Computed values

| Formula | Space group | System | Theory | Remark | Result |
|---|---|---|---|---|---|
| BiFeIrO6 | P-31c | (10-12) surface, ending in O over O, O and O | r²SCAN | - | site-projected magnetic moment of the outermost Ir atoms 0.62 μ_B; site-projected magnetic moment of the outermost Fe atoms 3.52 μ_B |
| α-quartz silicon(IV) oxide | - | V_O–C_Si complex | r²SCAN | some electrons of C_Si(-2) may be the host's own; the host may rearrange around C_Si(-2) | association energy (energy released on pairing) for (C_Si–V_O)′′ from C_Si′′ + V_O^× 1.67 eV |
| Sr2InNbO6 | P21/c | La on Sr's site, in the growth that favours it most | r²SCAN with HSE06 band edges | further charges may be stable | formation energy (charge +1, Fermi level at VBM) -3.43 eV; formation energy (charge 0, Fermi level at VBM) 0.96 eV |
| MnCoB3 | Cmcm, no. 63 | (0 0 1) surface, MnCoB3-terminated, with MnCoB3 beneath | r²SCAN | - | surface energy γ 2.77 J/m² |
| disodium tetrasulfide (NaS2) | I-42d, no. 122 | point defect H_i | r²SCAN with HSE06 band edges | - | charge-state transition level (0/+) referenced to the VBM 1.07 eV; charge-state transition level (0/+) under the CBM 2.02 eV; charge-state transition level (-/0) referenced to the VBM 1.34 eV; charge-state transition level (-/0) under the CBM 1.75 eV |
| fergusonite lutetium orthoniobate | C2/c, no. 15 | point defect Ni_Nb | HSE06 | further charges may be stable | charge-state transition level (+/2+) referenced to the VBM 1.31 eV; charge-state transition level (+/2+) under the CBM 3.92 eV; charge-state transition level (2-/+) referenced to the VBM 1.41 eV; charge-state transition level (2-/+) under the CBM 3.82 eV; charge-state transition level (3-/2-) referenced to the VBM 2.85 eV; charge-state transition level (3-/2-) under the CBM 2.38 eV |
| pentacopper silicide (Cu5Si) | P-62m, no. 189 | (11-20) surface, terminated by 3 Cu, with Cu2Si beneath and, on the other side, Cu2Si-terminated, with 3 Cu beneath | r²SCAN | - | mean surface excess energy per unit area 1.34 J/m²; mean tensile surface stress averaged over in-plane directions 1.9 N/m |
| La2Ta3O8S2 | Pnnm, no. 58 | point defect C_O, 4g site at (0.13, 0.55, 0) | r²SCAN with HSE06 band edges | further charges may be stable | number of unpaired electrons (q = -1) 1; number of unpaired electrons (q = -2) 0.00 |
| Ca5CuO6 | C2/m, no. 12 | (1 3 1) surface, Ca5CuO6-terminated, with Ca5CuO6 beneath | r²SCAN | - | half the trace of the surface stress tensor (tensile positive) 2.1 N/m |
| CaLaMg | P4/nmm | (101) surface, ending in 2 Mg over CaLa | r²SCAN | - | work function 3.30 eV |
| YCuSb2 | P4/nmm, no. 129 | (0 0 1) surface, Y-terminated, with Sb beneath | r²SCAN | - | work function 2.74 eV |
| BaZn2Si2O7 | Cmcm | Li on Zn's site | r²SCAN with HSE06 band edges | further charges may be stable | number of unpaired electrons (q = 0) 1; number of unpaired electrons (q = -1) 0.00 |
| hexagonal magnesium diboride | - | dilute limit of Si doping | r²SCAN | it replaces B | enthalpy of solution at saturation 1.11 eV; volume change of the host lattice 12.2 Å³ per solute atom; strongest solute–vacancy binding energy among neighboring sites 0.54 eV |
| GaZr2(PO4)3 | R-3c | - | r²SCAN | - | shortest P–O distance 1.53 angstrom; shortest Zr–O distance 2.06 angstrom; shortest Ga–O distance 2.77 angstrom |
| LiTbSe2 | R-3m | Zr on Tb's site | DD-RSH-CAM | further charges may be stable; 4f levels left out | charge-state transition level (0/+) referenced to the VBM 2.28 eV; charge-state transition level (0/+) under the CBM 0.38 eV |
| Ca2Cu2Al3 | C2/m, no. 12 | (0 0 1) surface, terminated by a half layer of Al, with Cu beneath | r²SCAN | - | surface energy γ 1.05 J/m² |